## IrNi2Au (space group Pmmm), at 4.5 GPa
SevenNet-0 (machine-learned potential) results
volume per atom: 13.2 Å³/atom

## HfSnSe4 (space group Cmmm)
GGA-PBE results
volume per atom: 27.5 Å³/atom

## SnSi5 (space group Imm2)
GFN1-xTB (tight binding) results
remark: without LO-TO splitting
top zone-centre optical mode: 478 1/cm

## Li2Ca4ZnCd (space group R-3m), -1.5% biaxial strain in the (0001) plane
PET-MAD-S 1.6 (machine-learned potential) results
elastic strain energy: 1.947 meV per atom
average in-plane stress (tensile positive): -0.871 GPa